r2SCAN+rVV10 predicts that Rb₂LaPaS₄ (space group P2/m, no. 10) has a ρλ along the worst axis of 593 ×10⁻¹⁶ Ω m².
r2SCAN+U gives Mn₄(PO₄)₃ (space group P-1, no. 2) a dNN(P–O) of 1.49 Å and a dNN(Mn–O) of 1.85 Å.